monoclinic HfO₂, titanium at an interstitial site (Tiᵢ), total magnetic moment 0 μB for q = +2 and 1 μB for q = +1 by HISS (remark: the spin is unsure; a lower electronic state was found; such barriers missed their lab check, and real ones can be far lower) → classical electron capture barrier at charge +2 from the configuration coordinate diagram 0.22 eV, Marcus barrier for electron capture in charge state +2 0.20 eV
monoclinic InGaZnO₄ (P2/m, monoclinic), substitutional sulfur impurity at the oxygen site (S_O), cations ordered, O site, first shell of 1 Ga + 3 In with mean distance 2.15 Å, m_tot = 1 μB at q = +1 and 0 μB at q = 0, metastable (not lowest-energy) state at q = +1 by DD-r2SCAN (remark: one charge is never the lowest (negative U); the carrier changes its orbital on the way; from an extrapolated curve; such barriers missed their lab check, and real ones can be far lower) → classical hole trapping barrier from configuration-coordinate potential energy curves, defect charge 0 before capture 0.01 eV